First-principles data

| Compound | Space group | System | Functional | Remark | Result |
|---|---|---|---|---|---|
| chalcostibite CuSbS2 | Pnma, #62 | Te(Sb), under the most favorable growth conditions for the defect | r2SCAN+rVV10 with HSE06 band edges | further charges may be stable | ΔE_f(q = +1) with the Fermi energy at the VBM 0.84 eV; ΔE_f(q = 0) with the Fermi energy at the VBM 1.79 eV; ΔE_f(q = -1) with the Fermi energy at the VBM 2.69 eV |
| β-BeO | - | Ga(Be), under the most favorable growth conditions for the defect | r2SCAN with HSE06 band edges | - | ΔE_f(q = +1) with the Fermi energy at the VBM -2.45 eV; ΔE_f(q = 0) with the Fermi energy at the VBM 4.28 eV; ΔE_f(q = -1) with the Fermi energy at the VBM 10.73 eV; ΔE_f(q = -2) with the Fermi energy at the VBM 19.50 eV; ΔE_f(q = -3) with the Fermi energy at the VBM 27.42 eV |
| KErO2 | R-3m, #166 | F(O), under the most favorable growth conditions for the defect | r2SCAN with HSE06 band edges | further charges may be stable | ΔE_f(q = +1) with the Fermi energy at the VBM -2.84 eV |
| monoclinic Ga2O3 | - | Cl(i), under the most favorable growth conditions for the defect | r2SCAN with HSE06 band edges | - | ΔE_f(q = +1) with the Fermi energy at the VBM 3.11 eV; ΔE_f(q = 0) with the Fermi energy at the VBM 6.30 eV; ΔE_f(q = -1) with the Fermi energy at the VBM 8.68 eV |
| MoTe2 | P-6m2, #187 | Ta(Mo), 2h (1/3, 2/3, z) site with z = 0.32, growth conditions minimizing the defect formation energy | r2SCAN+rVV10 with HSE06 band edges | - | ΔE_f(q = +1) with the Fermi energy at the VBM 0.53 eV; ΔE_f(q = 0) with the Fermi energy at the VBM 0.32 eV; ΔE_f(q = -1) with the Fermi energy at the VBM 0.65 eV |
| AgZnInTe3 | Cm | Sr on Ag's site, in the growth that favours it most | r2SCAN+rVV10 with HSE06 band edges | - | ΔE_f(q = +1) with the Fermi energy at the VBM 1.23 eV; ΔE_f(q = 0) with the Fermi energy at the VBM 2.24 eV; ΔE_f(q = -1) with the Fermi energy at the VBM 3.74 eV |
| Mg4TeSe2S | P-4m2 | Se on S's site, in the growth that favours it most | r2SCAN+rVV10 with HSE06 band edges | Its formation energy is below zero at every Fermi level, so either the crystal takes up this defect in bulk, or a competing phase that would limit it isn't listed | ΔE_f(q = 0) with the Fermi energy at the VBM -0.16 eV |
| tetragonal rutile SnO2 | - | In(Sn), under the most favorable growth conditions for the defect | r2SCAN with HSE06 band edges | further charges may be stable | ΔE_f(q = +1) with the Fermi energy at the VBM 2.57 eV; ΔE_f(q = 0) with the Fermi energy at the VBM 2.11 eV; ΔE_f(q = -1) with the Fermi energy at the VBM 2.96 eV |